{"formula": "molecular O2 trapped interstitially in an amorphous In/Ga/Zn oxide, In:Ga:Zn = 1:3:6", "case": "at a site beside a void where it rests at charge 0 as a triplet O2 molecule, with O bonded to no metal, and O bonded to no metal", "xc": "HISS", "remark": "a learned potential made the glass; not checked against measurements, and a related check on crystals missed; one site in one model", "transition level ε(−2/0) measured down from the CBM [eV]": 0.86, "transition level ε(−1/0) measured down from the CBM [eV]": 0.68, "transition level ε(−2/−1) measured down from the CBM [eV]": 1.05}
{"formula": "product complex of the gas-phase reaction RuCp2 + SiCl(OSiH3)3 → RuCpCl + Si(OSiH3)3(cyclo[CHCHCHCHCH])", "case": "singlet; second reactant: a molecular model of a chloride; surface modeled: silica", "xc": "PBE0-D3(BJ)//ωB97X-D3(BJ)", "remark": "not checked against measurements", "298 K enthalpy referenced to the isolated reactants [kJ/mol]": 110.0}
{"formula": "polar o-HfO2 (100) (bulk Pmn2_1, free-standing slab, 3 cation layers)", "case": "indexed on a 3.4 × 5.1 × 3.8 Å cell, bare", "xc": "HSE06 on r2SCAN+rVV10 geometries", "remark": "not checked against measurements", "E(parent bulk) − E(monoclinic P21/c bulk) [meV per cation]": 135.6}
{"formula": "wurtzite ZnO with Be on 41.7% of the cation sites", "case": "stress-free, one quasi-random Zn28Be20O48 cell, single domain", "xc": "DFT-PBEsol", "remark": "not checked against measurements", "stiffness coefficient C11 [GPa]": 254, "stiffness coefficient C12 [GPa]": 124, "stiffness coefficient C13 [GPa]": 112, "stiffness coefficient C33 [GPa]": 273, "stiffness coefficient C44 [GPa]": 59}
{"formula": "rutile GeO2", "sg": "P4_2/mnm, tetragonal", "case": "point defect Cl_{i}", "xc": "DFT-HSE06", "Cl–O nearest-neighbour bond length for charge +3 [Å]": 1.62, "Cl–O nearest-neighbour bond length for charge +1 [Å]": 1.71, "Cl–Ge nearest-neighbour bond length for charge -1 [Å]": 2.15}
{"formula": "reaction HiPr-amd* → iPr-amd* + H* on Al/Ni-terminated NiAl(110)", "case": "HiPr-amd: N,N'-diisopropylacetamidine, iPr-amd: N,N'-diisopropylacetamidinate", "xc": "optB88-vdW//rev-vdW-DF2", "remark": "the same calculation in rev-vdW-DF2 missed its lab check", "barrier height from the adsorbed reactant to the transition state [eV]": 0.67, "E_TS − E(gas-phase reactant) [eV]": -0.89}
{"formula": "EtCOOH adsorbed on bare NiSi(010), in the setting Pnma, whose b is the shortest axis", "case": "coverage 0.89 per nm², intact", "xc": "vdW-DF2", "remark": "the thin slab distorts; the surface is metastable, as it has a lower form; at best metastable, as a reacted form is lower in r2SCAN+rVV10; a bond of the surface opens", "minimum O-Si distance between adsorbate O and surface Si [Å]": 1.73}
{"formula": "conversion of adsorbed N(CH3)3 and adsorbed oxygen into adsorbed CH3N(CH2)CH3 and adsorbed OH on Ru(0001)", "xc": "optB88-vdW//rev-vdW-DF2", "remark": "not checked against measurements", "reaction energy for separately adsorbed reactants and products [eV]": 0.46}
{"formula": "Si(CH3)(OH)2–OH + H3PO4 (aqueous Si–O cleavage, low-k organosilicate cluster model)", "case": "3 further explicit waters, etchant at 1 mol/L, associative path", "xc": "r2SCAN-D4/SMD//B3LYP-D4", "remark": "this method missed its lab check", "G(reactant complex) − G(separated reactants) at 25 °C [kJ/mol]": 5.3, "ΔG at 25 °C from the separated reactants to the first transition state (Si–O bond formation with hydrogen transfer) [kJ/mol]": 65.5, "Gibbs free energy of the first intermediate (adduct) relative to the separated reactants at 25 °C [kJ/mol]": 49.1, "ΔG(separated reactants → adduct Int2) at 25 °C [kJ/mol]": 57.8, "free energy of the product complex with respect to the isolated reactants at 25 °C [kJ/mol]": -1.3}
{"formula": "gaseous IrMe⁺", "case": "quartet, cation of: methyliridium", "xc": "ωB97X-D3(BJ)", "d(Ir–C) [Å]": 1.993}
{"formula": "180° domain wall parallel to (21-30) in GaN (wurtzite, P6_3mc)", "case": "an IDB* with a kink every 2½ cells, whose step moves those kinks, at +3% biaxial strain across the polar axis", "xc": "r2SCAN+rVV10", "remark": "not checked against measurements", "areal energy density of the domain wall [mJ/m²]": 323.2, "areal energy barrier for rigid domain-wall motion by one step [mJ/m²]": 168.2, "activationless field for motion of the whole domain wall at 0 K [MV/cm]": 22, "polarization jump across the domain wall [μC/cm²]": 246.8}
{"formula": "Al3Sc", "sg": "Pm-3m, cubic", "case": "vacancies created by randomly removing Al atoms, 12.0 per 100 lattice sites, or 16% of the Al sites", "xc": "r2SCAN on PBEsol geometries", "approximate percentage of the projected density of states at E_F on Sc atoms [%]": 72, "approximate percentage of the projected density of states at E_F on Al atoms [%]": 28}
{"formula": "CaF2", "sg": "Fm-3m, cubic", "case": "point defect Mg_{Ca}, with the pure elements as reservoirs", "xc": "rev-vdW-DF2 with HSE06 band edges", "remark": "not checked against measurements", "midgap formation energy [eV]": 1.99, "preferred defect charge q with the electron chemical potential at mid-gap [e]": 0.00}
{"formula": "the gas-phase dissociative ionization e⁻ + InBr3(py) → InBr3⁺ + pyridine + 2 e⁻", "case": "py: pyridine", "xc": "ωB97M-V//ωB97X-D3(BJ)", "remark": "not checked against measurements", "thermochemical onset at 0 K [eV]": 11.51}
{"formula": "reduced-density amorphous InGaZnO4 (ρ = 5.53 g cm⁻³)", "case": "In atom (bonded to 5 O; 3.01 Å from the defect) at interstitial H (charge -1; as a hydroxyl; nearest metals In at 2.5 Å, In at 2.7 Å, Ga at 2.9 Å, In at 3.0 Å and Ga at 3.0 Å)", "xc": "DFT-r2SCAN", "remark": "such values missed their lab check, which had only other elements; a learned potential made the glass; it may ionize in a larger cell; metals trap two of the electrons, and in HSE06 such forms are almost never as stable as charge +1", "indium-115 quadrupolar coupling C_Q [MHz]": 183, "η_Q": 0.72}
{"formula": "orthorhombic (oIII, Pca2_1) Hf0.5Zr0.5O2 with 3.12% of its oxygen sites left vacant without charge compensation", "case": "(111) film at 0% biaxial strain, one quasi-random Hf16Zr16O62 cell, single domain, axis 1 the long one and 3 along the polarization as counted from fluorite", "xc": "DFT-r2SCAN", "remark": "not checked against measurements", "e33 [C/m²]": -1.67, "e31 [C/m²]": -1.62, "e32 [C/m²]": -1.57, "e15 [C/m²]": -0.25, "e24 [C/m²]": 0.67}